DFT results

Calculations on Ga3VZn3 in R-3m with WC (remark: doubtful: it includes the strain energy of another functional's geometry) yield a formation energy of -0.12 eV per atom.
Calculations on Ge3SiSn2 in Cm with r²SCAN+SOC yield a formation energy of 0.06 eV per atom.
Calculations on YNi2Al in P4/mmm with r2SCAN yield a formation energy of -0.39 eV per atom.
With SCAN, we obtain for TiPdZn2 in Pmmn (remark: doubtful: it includes the strain energy of another functional's geometry) a formation energy of -0.45 eV per atom.
With WC, we obtain for B2BaO6Pb in R-3 (remark: doubtful: it includes the strain energy of another functional's geometry) a formation energy of -2.19 eV per atom.
Calculations on BiF2S2Sb in Pmn21 with LDA (remark: doubtful: it includes the strain energy of another functional's geometry) yield a formation energy of -1.38 eV per atom.
With HSE06, we obtain for CGe4Sn in P3m1 a formation energy of 0.58 eV per atom.
Calculations on InN2Ti4Zn in P-6m2 with LDA yield a formation energy of -1.32 eV per atom.
Calculations on Al2GaInSb4 in C2/m with MACE-MPA-0 (machine-learned potential) yield a formation energy of 0.02 eV per atom.
Calculations on Cu2MnGeSe3Te in Cm with r2SCAN yield a formation energy of -0.39 eV per atom.
Calculations on AuPt3 in P4/mmm with BEEF-vdW yield a formation energy of 0.05 eV per atom.
With OFR2, we obtain for HfPtZn4 in P6/mmm (remark: doubtful: it includes the strain energy of another functional's geometry) a formation energy of -0.38 eV per atom.
Calculations on GePdTe in F-43m with r2SCAN yield a formation energy of -0.16 eV per atom.
Calculations on AlHf2Ta in P4/mmm with HSE06 (remark: doubtful: it includes the strain energy of another functional's geometry) yield a formation energy of -0.15 eV per atom.
With r2SCAN, we obtain for AlIn2Sb3 in P3m1 a formation energy of -0.24 eV per atom.
Calculations on CuMoTi2 in P4/mmm with PBEsol yield a formation energy of -0.15 eV per atom.
With MS2, we obtain for GaNaSn in P63/mmc (remark: doubtful: it includes the strain energy of another functional's geometry) a formation energy of -0.10 eV per atom.
With PBEsol+D3(BJ)+SOC, we obtain for Al3GeSr2 in R-3m (remark: doubtful: it includes the strain energy of another functional's geometry) a formation energy of -0.39 eV per atom.
With HSE06, we obtain for HfSiO4 in I41/amd a formation energy of -3.39 eV per atom. Experiment gives HfSiO4 (I41/amd) a formation enthalpy of -2050.6 kJ/mol (hafnon (zircon structure), 298 K, drop solution calorimetry).
Calculations on MgO5SiTi in Cc with r2SCAN yield a formation energy of -3.11 eV per atom.
With HSE06, we obtain for N4V3W in Cmm2 a formation energy of -1.08 eV per atom.
Calculations on Al6Sr2Zn in C2/m with PET-MAD-S 1.6 (machine-learned potential) yield a formation energy of -0.18 eV per atom.
With HSE06, we obtain for BrHN2Sr4 in R-3m (remark: doubtful: it includes the strain energy of another functional's geometry) a formation energy of -0.99 eV per atom.
Calculations on Al6NbTa in P4/mmm with vdW-DF-C09 (remark: doubtful: it includes the strain energy of another functional's geometry) yield a formation energy of -0.36 eV per atom.